At the r²SCAN level, a neutral B vacancy in BaRu2BP (I4mm) (25-atom cell) shows a density of states within about 0.4 eV of the Fermi level of 0.521 states/eV per atom.
According to HSE06, Li2BaSiSTe2Se (Cm) has a calculated band gap of 2.16 eV.
At the PBEsol level, a (110)-oriented surface of V2Au3 (No. 129) (9.3 Å film) (remark: not the ground state) shows a work function of 4.86 eV.
At the r²SCAN level, a neutral vacancy on the scandium sublattice (site 1 of 3) in Sc5NO5 (No. 12) (33-atom cell, from the pure elements) shows a formation energy of 1.83 eV.
At the r²SCAN level, VSiGe (P3212) shows a density of 6.245 g/cm³, a mean distance to the nearest neighbour of 2.527 Å, a lattice constant a of 4.656 Å, a lattice constant c of 6.445 Å, a mean distance from Si to its 10 nearest neighbours of 2.624 Å and a mean distance from Ge to its 10 nearest neighbours of 2.626 Å.
According to r²SCAN, phosphorus-site arsenic (site 3 of 4) in PtSi4P4 (No. 1) (25% As) has a calculated gap between filled and empty levels of 0.118 eV.
At the HSE06 level, a neutral niobium-on-hafnium antisite defect (site 4 of 4) in Hf4NbCN4 (No. 8) (30-atom cell) shows a density of states within about 0.4 eV of the Fermi level of 0.256 states/eV per atom.
At the evGW@r²SCAN level, ordered In0.8Al0.2P0.6Sb0.2As0.2 (No. 8) shows a calculated band gap of 1.04 eV.
At the r²SCAN level, a neutral cobalt-on-nickel antisite defect (site 1 of 3) in Co3Ni5 (No. 10) (32-atom cell) shows a density of states within about 0.4 eV of the Fermi level of 0.928 states/eV per atom, a spin polarisation near the Fermi level of -71.10 %, a net spin moment of the cell of 37.67 μB and a largest spin moment on one atom of 2.006 μB.
According to LDA, sulfur-site chlorine (site 1 of 3) in Ti3InS6 (No. 164) (1 in 24) has a density of states within about 0.4 eV of the Fermi level of 0.451 states/eV per atom.
At the r²SCAN level, MgAlGaO4 (Imma) shows a volume of 9.9 Å³/atom.
At the SevenNet-l3i5 (machine-learned potential) level, a neutral lanthanum-on-calcium antisite defect in CaLaPTe (No. 160) (28-atom cell, from the pure elements) shows a formation energy of -0.61 eV.
According to HSE06, a (11-20)-oriented surface of NiAg2Al5 (No. 160) (5.7 Å film) has a calculated band gap of 0.00 eV.
At the HSE06 level, the (100) surface of MgPt2In (I4/mmm) (8.3 Å film) shows a work function of 4.10 eV.
According to PBEsol, La3Pd2Au3 (No. 63) (remark: without LO-TO splitting) has a highest zone-center phonon of 155 cm-1.
At the HSE06 level, MnFe2Ni (P3m1) (remark: doubtful: it includes the strain energy of another functional's geometry) shows a formation energy of 0.13 eV/atom.
At the PBEsol level, NiAu4Zn3 (No. 123) shows a calculated band gap of 0.00 eV.
According to r²SCAN, nitrogen-site fluorine (next to 4 Hf and 2 Zr) in ordered Hf0.2Zr0.6Ti0.2N (No. 107) (1 in 25) has a lattice constant a of 3.206 Å, a lattice constant c of 22.62 Å, a mean distance from the doped site to its 6 nearest neighbours of 2.457 Å and a change in volume per atom of 0.819 %.
According to LDA, ZrCu6Ga6 (No. 12) has a density of states within about 0.4 eV of the Fermi level of 0.261 states/eV per atom.
At the PBEsol+DMFT level, Ru2Rh2Co3 (No. 8) shows a calculated band gap of 0.00 eV.
According to r²SCAN+D3(BJ), magnesium-site germanium (6-fold site) in Mg2SiO4 (magnesium orthosilicate) (No. 36) (1 in 20) has a substitution energy of 6.20 eV.
At the PBEsol level, Ti substituting for Pt in L12 Fe3Pt (Pm-3m) (1 in 8) (remark: doubtful) shows a substitution energy of 0.02 eV.
According to r²SCAN, a neutral Hf-on-Nb antisite (next to 4 C and 2 N) in Hf4Nb2C3N3 (P2/m) (24-atom cell) has a mean outward shift of the defect site's first shell of neighbours of 0.007 Å and a largest shift of a host atom of 0.015 Å.
At the PET-OMat-S (machine-learned potential) level, a neutral Ni vacancy (site 4 of 4) in Hf2Ni9Al (P4/mmm) (48-atom cell, from the pure elements) shows a formation energy of 1.68 eV.
At the HSE06+D3(BJ) level, ordered In0.625Ga0.375Te0.5Se0.5 (No. 8) (remark: doubtful: it includes the strain energy of another functional's geometry) shows a formation energy of -0.44 eV/atom.
At the PBEsol level, NaMg2AlSeS3 (Cm) shows a formation energy of -1.25 eV/atom.
According to TM, the (11-20) surface of RbBiF6 (R-3) (15.7 Å film) has a calculated band gap of 3.39 eV.
According to r²SCAN+SOC, a (11-20)-oriented surface of CrB2 (chromium diboride) (No. 166) (5.8 Å film) has a density of states within about 0.2 eV of the Fermi level of 0.378 states/eV per atom, a largest spin moment on one atom of 1.617 μB and a largest orbital moment on one atom, in size of 0.002 μB.
According to HSE06, a neutral carbon interstitial in Y8SbTe4Se3 (No. 166) (32-atom cell) has a density of states within about 0.4 eV of the Fermi level of 0.311 states/eV per atom.
According to PBEsol, a (11-20)-oriented surface of Sn2AsTe (No. 160) (8.2 Å film) has a density of states within about 0.2 eV of the Fermi level of 0.371 states/eV per atom.
According to PBEsol, a (110)-oriented surface of Sr3Mg2Au3Sn (No. 38) (8.2 Å film) has a density of states within about 0.2 eV of the Fermi level of 0.557 states/eV per atom.
According to r²SCAN+rVV10, a neutral vacancy on the nitrogen sublattice in K2NaAg3C6N6 (No. 162) (36-atom cell, from the pure elements) has a formation energy of 5.57 eV.